DFT results

GePtZr [P6_3mc], aluminum-on-germanium substitution (Al_Ge), 1 in 12
functional: HSE06
substitution energy E_sub: -0.4 eV

Cu7LaO12 [Im-3], cadmium-on-copper substitution (Cd_Cu) (6-fold site), 1 in 14
functional: HSE06
remark: doubtful: it includes the strain energy of another functional's geometry
substitution energy E_sub: -1.3 eV

pyrite-type lead dioxide [Pa-3], antimony-on-lead substitution (Sb_Pb), 1 in 8
functional: r2SCAN+rVV10
remark: doubtful
substitution energy E_sub: -2.5 eV

Cr4GaW [F-43m], lead-on-gallium substitution (Pb_Ga), 1 in 4
functional: PBEsol
substitution energy E_sub: 2.2 eV

Mo2S4V [P-1], tungsten-on-molybdenum substitution (W_Mo), 1 in 8
functional: PBEsol
substitution energy E_sub: 0.4 eV

BaPSb2 [C2/m], rubidium-on-barium substitution (Rb_Ba), 1 in 8
functional: MS2
remark: doubtful: it includes the strain energy of another functional's geometry
substitution energy E_sub: 1.9 eV

C3N [Cmmm], silicon-on-carbon substitution (Si_C) (site 2 of 2), 1 in 24
functional: LDA
remark: doubtful: it includes the strain energy of another functional's geometry
substitution energy E_sub: 3.9 eV

NbW4Mo [C2/m], Ta substituting for W (next to 2 Mo, 1 Nb and 5 W), 1 in 24
functional: r2SCAN+D3(BJ)-ATM
substitution energy E_sub: -0.3 eV

Ba3Cu4Sb4 [P-1], gold-on-copper substitution (Au_Cu) (3-fold site), 1 in 12
functional: r2SCAN
substitution energy E_sub: -0.6 eV

Al3CuY3 [P-1], germanium-on-aluminum substitution (Ge_Al) (next to 2 Al), 1 in 12
functional: LDA
remark: doubtful: it includes the strain energy of another functional's geometry
substitution energy E_sub: -1.5 eV

AlGa6Sb7 [Imm2], zinc-on-gallium substitution (Zn_Ga) (site 2 of 3), 1 in 12
functional: r2SCAN
substitution energy E_sub: 0.5 eV

Hf3SnS4Se4 [P3m1], Br substituting for S (site 2 of 4), 1 in 12
functional: r2SCAN+D3(BJ)
substitution energy E_sub: 0.5 eV